Calculated properties

Crystal	Space group	Theory	Formation energy [eV per atom]
Al5P3As2	C2, monoclinic	AM05	-0.5
W2VC2Si	Amm2	GGA-PBEsol	-0.1